DFT results

* sapphire (Al$_{2}$O$_{3}$), O interstitial complexed with Hf replacing Al (O$_{\mathrm{i}}$–Hf$_{\mathrm{Al}}$), charge -1, atom: O with 3 Al at 1.87 to 2.01 Å, 1 Hf at 1.98 Å and 4 O at 2.14 to 2.42 Å, part of the defect: HSE06 ΔSCF on r2SCAN geometries (remark: such values missed their lab check) O 1s core-level shift relative to the perfect crystal -1.82 eV
* ($\bar{1}$11) surface of HfF$_{4}$, reaction Hf* + F* + Si(CH3)3(OCH3)(g) → Hf(OCH3)* + SiF(CH3)3(g) at a top Hf atom (originally bonded to 6 F), 1.78 nm² cell: ωB97M-V//r2SCAN+rVV10 (remark: not checked against measurements) reaction energy ΔE for taking up the ligand -0.47 eV
* clean monoclinic ZrO$_{2}$($\bar{1}$11) surface, O atom (bonded to O, and to O of the surface) of intact adsorbed O3, coverage 0.75 per nm²: r2SCAN on r2SCAN+rVV10 geometries Q$_{Bader}$ of O (ground state) 0.00 e
* a-InGaZnO (In:Ga:Zn = 1:3:2), Zn atom (bonded to 4 O; 2.66 Å from the defect) at interstitial H (charge -1; as a hydroxyl; nearest metals Zn at 2.7 Å, Ga at 2.7 Å, Ga at 2.9 Å, In at 2.9 Å and Ga at 3.2 Å): LAK on r2SCAN geometries (remark: such values missed their lab check; a learned potential made the glass; metals trap two of the electrons, and in HSE06 such forms are almost never as stable as charge +1) ⁶⁷Zn quadrupole coupling C_Q (eQV_zz/h) -15.8 MHz
* diamond cubic Si (space group Fd$\bar{3}$m), interstitial Cl (Cl$_{\mathrm{i}}$), charge 0, spin 1/2, about C2 symmetry, nucleus: Si with 4 Si at 2.35 to 2.36 Å, 4.46 Å from the atom with the most spin, mean of 2 alike: DD-PBE0 on HSE06 geometries (remark: the cell is far too small for this state; sensitive to the k-mesh) site spin magnetisation (Voronoi-cell integration) 0.005 electrons
* RuOF$_{4}$* → RuOF$_{3}$* + F* on Ru(0001) precovered with 13.8 Al/nm², 1.02 nm² cell: rev-vdW-DF2 (remark: this method missed its lab check on clean surfaces' barriers; further bonds break past the saddle) TS energy vs. gas-phase reactant -7.60 eV, change in transition-state energy from the clean surface, with both energies relative to the gas -3.24 eV
* MeOH adsorbed on Ge(111), with one H on each top Ge atom, coverage 0.80 per nm², intact: r2SCAN+rVV10 (remark: not checked against measurements) E$_{slab}$+ads − E$_{slab}$ − E$_{ads}$,free -0.21 eV
* wurtzite GaN (space group P63mc), Ca on Ga's site next to S on N's site, net spin 1 μB at charge +1 and 0 μB at charge 0: DD-r2SCAN (remark: such values missed their lab check) structural relaxation energy of the q = +1 state from the atomic positions of the q = 0 state 0.53 eV, S (q = +1, from the q = 0 geometry) 14, effective phonon energy ħΩ in charge state +1, along the +1/0 configuration coordinate 31 meV, structural relaxation energy of the q = 0 state from the atomic positions of the q = +1 state 0.67 eV, S (q = 0, from the q = +1 geometry) 17, effective phonon energy ħΩ in charge state 0, along the +1/0 configuration coordinate 35 meV